Simulation summary

monoclinic CdPt2YCa (No. 5) by optB86b-vdW => theoretical band gap 0.00 eV